{"compound": "hexagonal La3NiIr2Zn3", "space_group": "P-62m, no. 189", "method": "LAK", "remark": "doubtful: it includes the strain energy of another functional's geometry", "energy of mixing ΔE_mix (reference states: LaIrZn and LaNiZn, both in space group P-62m) [meV atom⁻¹]": -21.11}